Computed values

FeCo₂ (I4/mmm, tetragonal) was studied in CHGNet 0.3.0 (machine-learned potential) (remark: doubtful: it relaxed to a cell whose proportions differ from the given one's by over 8%; without LO-TO splitting), where its top zone-centre optical mode equals 152 cm⁻¹.
LiScAs2O7 (C2) (+1.2% uniaxial strain along [100]) was studied in DFT (PBEsol), where its electron effective mass m* equals 0.57 m₀.
Ba₂Ag₂CSe (P-6m2, hexagonal) was studied in DFT (PBE), where its average volume per atom equals 25.6 Å3/atom.
Within DFT (PBE), ordered Zr₀.₂₅Ti₀.₇₅O₂ (C222, orthorhombic) (+3% biaxial strain in the (010) plane, other dimensions held) is found to have a nearest-neighbor distance averaged over all atoms of 2.009 Å, a minimum first-shell distance around Zr of 2.117 Å and a distance from Zr to its farthest first-shell neighbor of 2.126 Å.
Within CHGNet 0.3.0 (machine-learned potential), Pb₂HfRuO₆ (I4/m, tetragonal) (+2.4% biaxial strain in the (110) plane, other dimensions held) is found to have an energy difference ΔE with respect to the unstrained lattice of 16.48 meV/atom and an average of the two in-plane principal stresses (tension taken as positive) of 8.180 GPa.
Fe₄Ni (C2/m, monoclinic) was studied in DFT (r2SCAN), where its magnetic moment per atom equals 2.34 μB/atom. As measured, Fe0.8Ni0.2 (alloy) has a saturation moment per atom of 2.22 μB.
Within GW (G0W0 from PBEsol), GeSiN2O (Cm) is found to have a calculated band gap of 5.79 eV.
CdSiSeTe₂ (R3m, rhombohedral) (-1.2% biaxial strain in the (0001) plane) was studied in rVV10, where its lattice strain perpendicular to the (0001) planes equals 0.988 %.
PdFe (Pm-3m, cubic) (at 7.5 GPa) was studied in SCAN, where its average volume per atom equals 13.3 Å3/atom.
Within DFT (PBEsol), AlGa₂P₃ (I-4m2, tetragonal) is found to have an average volume per atom of 20.2 Å3/atom.
Within DFT (PBE), hcp Hf (P6₃/mmc, hexagonal) is found to have a ρ_0λ within the basal plane of 15.01 10⁻¹⁶ Ω m² and a ρλ along the c-axis of 11.29 10⁻¹⁶ Ω m².
ZrSiO₄ (Imm2, orthorhombic) was studied in DFT (PBEsol), where its ρ_calc equals 2.121 g cm⁻³, its nearest-neighbor distance averaged over all atoms equals 1.706 Å, its unit cell dimension a equals 5.872 Å, its cell parameter along the b axis equals 9.999 Å, its unit-cell edge length c equals 9.779 Å and its average distance from the Zr site to its 4 nearest neighbors equals 1.947 Å. When ZrSiO4 (zircon, I41/amd) is measured, the density is 4.68 g/cm³ (298 K, approximate).
CaPbNb₂O₆ (P4/mmm, tetragonal) was studied in DFT (PBEsol), where its E_form equals -2.46 eV atom⁻¹.
VSnS₃Se (P3m1, trigonal) (+2.4% shear strain between [11-20] and [1-100]) was studied in PBE+D3(BJ), where its magnetic moment per atom equals 0.17 μB/atom.
Hf2AgCd (P4mm) was studied in PW91, where its density of states N(E) averaged over approximately E_F ± 0.2 eV equals 0.388 states/eV per atom and its avg. Fermi velocity v_F equals 5.285 10⁵ m/s.
Within HSE03, Cr₂Cl₅ (C2/c, monoclinic) is found to have a largest local spin magnetic moment μ_spin of 3.754 μB.